Simulation summary

When Li on Ga's site in wurtzite GaN (P63mc) (charge 0, spin 1, about Cs symmetry, nucleus: Ga with 4 N at 1.92 to 1.96 Å, 1.96 Å from the atom with the most spin, mean of 3 alike) is calculated with r²SCAN on HSE06 geometries, the ⁶⁹Ga nuclear quadrupole coupling eQV_zz/h is 13.6 MHz and the local spin population from Voronoi analysis is -0.006 electrons.